Compound; Symmetry; System; Functional; Ionisation energy [eV]; measured
wurtzite AlAs; P63mc; (10-10) surface, 10.4 Å film; HSE03; 5.69; AlAs (F-43m): ionisation energy 6 eV
B₂NP; R3m, rhombohedral; (112̄0) slab, d_slab = 8.7 Å; PW91; 4.83; -